{"compound": "Eu3Tl2", "space_group": "C2/c", "method": "r2SCAN+rVV10", "net moment [μB per atom]": 0.00}
{"compound": "CdCu₂GeS₂Te₂", "space_group": "Pmn2₁, no. 31", "method": "DFT (r2SCAN)", "net moment [μB per atom]": 0.00}
{"compound": "Sr2Ti6O11N2", "space_group": "Cm", "method": "DFT (r2SCAN)", "net moment [μB per atom]": 0.00}
{"compound": "gasparite-(La) (AsLaO₄)", "method": "DFT (r2SCAN)", "net moment [μB per atom]": 0.00}
{"compound": "Pb3O2I2", "space_group": "Pnma", "method": "DFT (r2SCAN)", "net moment [μB per atom]": 0.00}
{"compound": "Cl₂GeS", "space_group": "Pnna, no. 52", "method": "r2SCAN+rVV10", "net moment [μB per atom]": 0.00}
{"compound": "TaMn2Pt9", "space_group": "P4/mmm", "method": "DFT (r2SCAN)", "net moment [μB per atom]": 0.82}
{"compound": "Sr8Pt7GeTe8O48", "space_group": "P312", "method": "r2SCANh", "net moment [μB per atom]": 0.00}
{"compound": "FeGaO₆Te", "space_group": "P3̄1c, no. 163", "method": "r2SCANh", "net moment [μB per atom]": 0.00}
{"compound": "strontium palladium telluride SrPd₄Te₂", "space_group": "P4₂/mnm, no. 136", "method": "DFT (r2SCAN)", "net moment [μB per atom]": 0.00}
{"compound": "Ce-Pd-Sn compound CePd₂Sn₃", "space_group": "Pbcm, no. 57", "method": "DFT (r2SCAN)", "remark": "the magnetic order is undecided", "net moment [μB per atom]": 0.00}
{"compound": "palladium thallium telluride Pd₂TlTe", "space_group": "Pmma, no. 51", "method": "r2SCAN+rVV10", "net moment [μB per atom]": 0.00}
{"compound": "lithium aluminum chloride Li₅AlCl₈", "space_group": "Cmmm, no. 65", "method": "r2SCAN+rVV10", "net moment [μB per atom]": 0.00}
{"compound": "copper silicide Cu₇Si₂", "space_group": "P3̄m1, no. 164", "method": "DFT (r2SCAN)", "net moment [μB per atom]": 0.00}
{"compound": "Ca₂₃Ge₄NiO₃₂", "space_group": "Cmmm, no. 65", "method": "hybrid DFT (HSE06)", "remark": "the magnetic order is undecided", "net moment [μB per atom]": 0.03}
{"compound": "Co-Ni compound Co₆Ni₅", "space_group": "P1̄, no. 2", "method": "DFT (r2SCAN)", "net moment [μB per atom]": 1.32}